Crystal  Space group  Functional  Remark  Result
Ba3Sc2Te2O12  P-4m2  r²SCAN  -  net magnetic moment 0.00 μB/atom
zinc indium niobium nitride Zn2InNbN4  Pm, monoclinic  r²SCAN+rVV10  -  volume 12.1 Å³/atom
BiSbTe3  P2/m  HSE06  -  theoretical band gap 0.48 eV
lanthanum copper cobalt oxide La12Cu11CoO36  P-1, triclinic  HSE06  the magnetic order is undecided  largest atomic moment 2.93 μB; magnetisation 0.03 T
Zr3TlB5  R-3m  r²SCAN  -  mean surface energy of the equilibrium shape 0.97 J/m²; share of the equilibrium shape on its main form of face 73 %; elongation of the equilibrium shape 1
AgCu5Ge5BO18  P1  r²SCAN+U  -  net magnetic moment 0.00 μB/atom
thallium tungsten oxide Tl4WO5  I4, tetragonal  HSE06  -  theoretical least direct gap 3.03 eV; theoretical band gap with spin-orbit coupling 2.48 eV
B2 Ca1 O6 Ti1  R-3, rhombohedral  r²SCAN  -  net magnetic moment 0.00 μB/atom